Computed values

| Compound | Case | Theory | Remark | Result |
|---|---|---|---|---|
| inward diffusion of Cl at the Sc-terminated ScSi(010) surface | axes c < a < b, 1.7 Cl atoms/nm², from its most stable site on the surface to that 2.15 to 4.3 Å deep | BEEF-vdW + harmonic transition-state theory on rescaled rev-vdW-DF2 geometries and vibrations | not checked against measurements; the saddle leads to a state with a displaced host atom | decimal logarithm of the rate constant k in reciprocal seconds at 200 °C -50.8; decimal logarithm of the rate constant k in reciprocal seconds at 300 °C -39.9; decimal logarithm of the rate constant k in reciprocal seconds at 400 °C -32.2 |
| carbon outdiffusion at the titanium (0001) surface | 1.9 C/nm², subsurface (≤ 2.15 Å deep) → surface, most stable site of each | rev-vdW-DF2 + harmonic transition-state theory | this method missed its lab check; magnetic, but relaxed without spin | decimal logarithm of the rate constant k in reciprocal seconds at 200 °C 4.1; decimal logarithm of the rate constant k in reciprocal seconds at 300 °C 5.7; decimal logarithm of the rate constant k in reciprocal seconds at 400 °C 6.8 |
| SiOCN glass (H atomic fraction 11%, model stoichiometry Si₄₀O₄₀N₁₈C₁₀H₁₄) | reaction Si-O + HBr → Si-Br + H-O of one molecule with one Si-O bond, at one 1.67 Å bond selected for a low product energy, attacked Si coordinated by 3 O and 1 C, leaving O by 2 Si, Si–O–Si angle 153° | transition-state theory on r2SCAN+rVV10 | not checked against measurements; the glass is a bond-switching model; may be several orders of magnitude too high; rough, as the saddle's unstable mode wasn't resolved; no tunnelling or back reaction | common logarithm of the rate constant in s⁻¹ at T = 25 °C, given a molecule neighboring the bond -15.3; log10 of the reaction rate per bond in s⁻¹ at 25 °C, in equilibrium with the gas at 1 bar -15.3 |
| outward diffusion of O at the Si-terminated C49-TiSi₂(021) surface | axes a < c < b, 1.2 O atoms/nm², from its most stable site 2.37 to 4.73 Å deep to that up to 2.37 Å deep | rev-vdW-DF2 + harmonic transition-state theory | not checked against measurements; the real surface would probably be partly covered by its own adatoms | decimal logarithm of the rate constant k in reciprocal seconds at 200 °C 8.5; decimal logarithm of the rate constant k in reciprocal seconds at 300 °C 9.3; decimal logarithm of the rate constant k in reciprocal seconds at 400 °C 9.8 |
| In₂O₃ in the amorphous state | reaction In-O + NH3 → In-NH2 + H-O of one molecule with one In-O bond, at one representative 2.16 Å In–O bond, attacked In coordinated by 6 O, leaving O by 4 In at 100°, 110° and 127° to that bond | transition-state theory on r2SCAN+rVV10 | not checked against measurements; a learned potential made the glass; other bonds change too; the search is unsure in glasses with a metal; includes the molecule's move from another atom, where it may react more easily; no tunnelling or back reaction | common logarithm of the rate constant in s⁻¹ at T = 400 °C, given a molecule neighboring the bond 10.2; common logarithm of the rate constant in s⁻¹ at T = 900 °C, given a molecule neighboring the bond 11.4 |
| inward transport of F at the Si-terminated hexagonal MoSi₂(101̄1) surface | θ_F = 5.6 nm⁻² (4 atoms/cell), least-bound adatom, IS: lowest on-surface minimum, FS: lowest subsurface minimum at depth ≤ 2.15 Å, rest of the adlayer still adsorbed | RPBE + harmonic transition-state theory on rescaled rev-vdW-DF2 geometries and vibrations | not checked against measurements; rough, as the saddle is mainly a motion of other atoms; the saddle leads to a state with another adatom moved | decimal logarithm of the rate constant k in reciprocal seconds at 200 °C -42.9; decimal logarithm of the rate constant k in reciprocal seconds at 300 °C -33.2; decimal logarithm of the rate constant k in reciprocal seconds at 400 °C -26.4 |
| outward transport of nitrogen atoms at the Al₃Ta (110) facet terminated by aluminum | 1.4 N atoms/nm², from the lowest-energy site at a depth of 2.15–5 Å to the lowest-energy site within 2.15 Å below the surface | BEEF-vdW + harmonic transition-state theory on rescaled rev-vdW-DF2 geometries and vibrations | not checked against measurements | decimal logarithm of the rate constant k in reciprocal seconds at 200 °C 2.1; decimal logarithm of the rate constant k in reciprocal seconds at 300 °C 4.0; decimal logarithm of the rate constant k in reciprocal seconds at 400 °C 5.3 |
| near-surface N diffusion into the Si-terminated IrSi(011) slab | axis convention b < a < c, the least-bound N of an adlayer with θ(N) = 5.1 nm⁻² (4 per cell), other N atoms remaining on the surface, hop from the preferred site 0–2.15 Å deep to the preferred site 2.15–4.3 Å deep | r2SCAN+rVV10 + harmonic transition-state theory on rescaled rev-vdW-DF2 geometries and vibrations | not checked against measurements; the layer reconstructs the surface, and other reconstructions may be lower; a whole plane shifted sideways, so it may depend on the slab's size; metastable, as a structure with another adatom moved lies lower | decimal logarithm of the rate constant k in reciprocal seconds at 200 °C -6.3; decimal logarithm of the rate constant k in reciprocal seconds at 300 °C -2.9; decimal logarithm of the rate constant k in reciprocal seconds at 400 °C -0.5 |
| outward migration of B at the γ-TiAl(110) surface with Al termination | indices of the four-atom cell, 1.5 B atoms/nm², from its most stable site 2.15 to 5 Å deep to that up to 2.15 Å deep | RPBE + harmonic transition-state theory on rescaled rev-vdW-DF2 geometries and vibrations | not checked against measurements; a whole plane shifted sideways, so it may depend on the slab's size | decimal logarithm of the rate constant k in reciprocal seconds at 200 °C -7.6; decimal logarithm of the rate constant k in reciprocal seconds at 300 °C -4.0; decimal logarithm of the rate constant k in reciprocal seconds at 400 °C -1.4 |
| amorphous silicon oxycarbide with 9% C and no H (modelled as Si42C10O64) | reaction Si-C + CH3OH → Si-OCH3 + H-C of one molecule with one Si-C bond, at one 1.92 Å bond picked as typical, with the attacked Si bonded to 2 O and 2 C, and the leaving C to 4 Si at angles of 100°, 110° and 113° to the bond | transition-state theory on r2SCAN+rVV10 | not checked against measurements; the glass is a bond-switching model; may be several orders of magnitude too high; no tunnelling or back reaction | common logarithm of the rate constant in s⁻¹ at T = 25 °C, given a molecule neighboring the bond -51.0; log10 of the reaction rate per bond in s⁻¹ at 25 °C, in equilibrium with the gas at 1 bar -51.1 |
| outward diffusion of N at the ferromagnetic Co(0001) surface | the most weakly bound atom of an adsorbed layer of 4.2 N atoms/nm² (2 per cell), with the others left on the surface, from its most stable site up to 2.15 Å deep to that on the surface | BEEF-vdW + harmonic transition-state theory on rescaled rev-vdW-DF2 geometries and vibrations | not checked against measurements; a lower route may have been missed | decimal logarithm of the rate constant k in reciprocal seconds at 200 °C 7.9; decimal logarithm of the rate constant k in reciprocal seconds at 300 °C 8.8; decimal logarithm of the rate constant k in reciprocal seconds at 400 °C 9.4 |
| MgAl₂O₄ in the amorphous state | reaction Mg-O + HF → Mg-F + H-O of one molecule with one Mg-O bond, for one 2.01 Å bond chosen for a low-energy transition state, attacked Mg bonded to 5 O, leaving O bonded to 2 Al and 1 Mg at 98° and 151° to that bond | transition-state theory on r2SCAN+rVV10 | not checked against measurements; a learned potential made the glass; other bonds change too; may be several orders of magnitude too high; the search is unsure in glasses with a metal; includes the molecule's move from another atom, where it may react more easily; the attacked bond doesn't fully break; no tunnelling or back reaction | common logarithm of the rate constant in s⁻¹ at T = 25 °C, given a molecule neighboring the bond 10.5 |
| outward diffusion of B at the Mo(100) surface | 1.3 B atoms/nm², from its most stable site up to 2.15 Å deep to that on the surface | rev-vdW-DF2 + harmonic transition-state theory | not checked against measurements; a host atom moved far off its site; metastable, as a structure with a displaced host atom lies lower; the saddle leads to a state with a displaced host atom | decimal logarithm of the rate constant k in reciprocal seconds at 200 °C 7.3; decimal logarithm of the rate constant k in reciprocal seconds at 300 °C 8.4; decimal logarithm of the rate constant k in reciprocal seconds at 400 °C 9.1 |
| outward migration of oxygen at the Al/Ru-terminated (110) surface of RuAl | 1.3 O/nm², subsurface (≤ 2.15 Å deep) → surface, most stable site of each | BEEF-vdW + harmonic transition-state theory on rescaled rev-vdW-DF2 geometries and vibrations | not checked against measurements; almost no barrier, so only a formal rate | decimal logarithm of the rate constant k in reciprocal seconds at 200 °C 13.0; decimal logarithm of the rate constant k in reciprocal seconds at 300 °C 13.1; decimal logarithm of the rate constant k in reciprocal seconds at 400 °C 13.1 |
| LaAlO₃ in the amorphous state | reaction La-O + CH3OH → La-OCH3 + H-O of one molecule with one La-O bond, at a representative 2.68 Å La–O bond, with the attacked La coordinated by 6 O, and the leaving O by 1 Al and 3 La at 92°, 100° and 141° to that bond | transition-state theory on r2SCAN+rVV10 | not checked against measurements; a learned potential made the glass; other bonds change too; may be several orders of magnitude too high; the search is unsure in glasses with a metal; the attacked bond doesn't fully break; no tunnelling or back reaction | common logarithm of the rate constant in s⁻¹ at T = 25 °C, given a molecule neighboring the bond -0.4; log10 of the reaction rate per bond in s⁻¹ at 25 °C, in equilibrium with the gas at 1 bar -43.2 |
| near-surface B diffusion into the Al-terminated Al₃Ti(110) slab | 1.4 B nm⁻², initial state: lowest-energy site ≤ 2.15 Å deep, final state: lowest-energy site 2.15–5 Å deep | BEEF-vdW + harmonic transition-state theory on rescaled rev-vdW-DF2 geometries and vibrations | not checked against measurements | decimal logarithm of the rate constant k in reciprocal seconds at 200 °C -1.7; decimal logarithm of the rate constant k in reciprocal seconds at 300 °C 0.9; decimal logarithm of the rate constant k in reciprocal seconds at 400 °C 2.7 |
| inward hopping of S atoms at the RhAl(110) surface with Al/Rh termination | 1.3 S atoms/nm², from the most stable surface site to the most stable site 2.15–4.3 Å below the surface | r2SCAN+rVV10 + harmonic transition-state theory on rescaled rev-vdW-DF2 geometries and vibrations | not checked against measurements; the saddle leads to a state with a displaced host atom | decimal logarithm of the rate constant k in reciprocal seconds at 200 °C -61.2; decimal logarithm of the rate constant k in reciprocal seconds at 300 °C -48.3; decimal logarithm of the rate constant k in reciprocal seconds at 400 °C -39.3 |
| Si₂₈B₆P₄O₇₅ model of BPSG with three B and two P for every 14 Si | reaction Si-O + HBr → Si-Br + H-O of one molecule with one Si-O bond, single 1.62 Å bond picked for low TS energy, attacked Si 4-fold coordinated by O, leaving O 2-fold coordinated by Si, bond angle at that O 137° | transition-state theory on r2SCAN+rVV10 | not checked against measurements; the glass is a bond-switching model; may be several orders of magnitude too high; rough, as the saddle's unstable mode wasn't resolved; no tunnelling or back reaction | common logarithm of the rate constant in s⁻¹ at T = 25 °C, given a molecule neighboring the bond -12.2; log10 of the reaction rate per bond in s⁻¹ at 25 °C, in equilibrium with the gas at 1 bar -12.7 |
| nitrogen outdiffusion at the tungsten (110) surface | N coverage 10.5 atoms/nm² (6 per cell), most weakly bound atom moving from its most stable subsurface site (depth ≤ 2.15 Å) to its most stable surface site, the rest staying adsorbed | BEEF-vdW + harmonic transition-state theory on rescaled rev-vdW-DF2 geometries and vibrations | not checked against measurements; the saddle leads to a state with another adatom moved | decimal logarithm of the rate constant k in reciprocal seconds at 200 °C 0.6; decimal logarithm of the rate constant k in reciprocal seconds at 300 °C 2.8; decimal logarithm of the rate constant k in reciprocal seconds at 400 °C 4.3 |
| amorphous TiO2 | reaction Ti-O + CH3OH → Ti-OCH3 + H-O of one molecule with one Ti-O bond, at one 1.93 Å bond picked for a low product, with the attacked Ti bonded to 5 O, and the leaving O to 2 Ti at an angle of 155° to the bond | transition-state theory on r2SCAN+rVV10 | not checked against measurements; a learned potential made the glass; other bonds change too; may be several orders of magnitude too high; the search is unsure in glasses with a metal; the attacked bond doesn't fully break; no tunnelling or back reaction | common logarithm of the rate constant in s⁻¹ at T = 25 °C, given a molecule neighboring the bond -7.9 |
| inward hopping of S atoms at the TiSi(210) surface with Si/Ti termination | axes b < c < a, 1.0 S atoms/nm², from its most stable site on the surface to that up to 2.15 Å deep | rev-vdW-DF2 + harmonic transition-state theory | not checked against measurements; the saddle leads to a state with a displaced host atom | decimal logarithm of the rate constant k in reciprocal seconds at 200 °C -27.8; decimal logarithm of the rate constant k in reciprocal seconds at 300 °C -20.8; decimal logarithm of the rate constant k in reciprocal seconds at 400 °C -15.9 |
| Zr₂Al₂O₇ in the amorphous state | reaction Zr-O + NH3 → Zr-NH2 + H-O of one molecule with one Zr-O bond, single Zr–O bond (2.03 Å) chosen for low TS and product energies, attacked Zr with 7 O neighbours, leaving O with 1 Al and 2 Zr neighbours at angles of 104° and 129° to the bond | transition-state theory on r2SCAN+rVV10 | not checked against measurements; a learned potential made the glass; other bonds change too; the search is unsure in glasses with a metal; includes the molecule's move from another atom, where it may react more easily; the attacked bond doesn't fully break; no tunnelling or back reaction | common logarithm of the rate constant in s⁻¹ at T = 400 °C, given a molecule neighboring the bond 3.4; common logarithm of the rate constant in s⁻¹ at T = 900 °C, given a molecule neighboring the bond 7.6 |
| oxygen outdiffusion at the rhodium (111) surface | O coverage 14.2 atoms/nm² (8 per cell), most weakly bound atom moving from its most stable subsurface site (depth ≤ 2.15 Å) to its most stable surface site, the rest staying adsorbed | BEEF-vdW + harmonic transition-state theory on rescaled rev-vdW-DF2 geometries and vibrations | not checked against measurements; the saddle leads to a state with a displaced host atom | decimal logarithm of the rate constant k in reciprocal seconds at 200 °C 2.9; decimal logarithm of the rate constant k in reciprocal seconds at 300 °C 4.7; decimal logarithm of the rate constant k in reciprocal seconds at 400 °C 6.1 |
| a-SiO₂ (normal density, bond-switching model) | reaction Si-O + H2 → Si-H + H-O of one molecule with one Si-O bond, one typical bond, r = 1.61 Å, θ(Si–O–Si) = 146°, nearest neighbors of attacked Si: 4 O, of leaving O: 2 Si | transition-state theory on r2SCAN+rVV10 | not checked against measurements; the glass is a bond-switching model; may be several orders of magnitude too high; no tunnelling or back reaction | common logarithm of the rate constant in s⁻¹ at T = 25 °C, given a molecule neighboring the bond -29.1; log10 of the reaction rate per bond in s⁻¹ at 25 °C, in equilibrium with the gas at 1 bar -37.0 |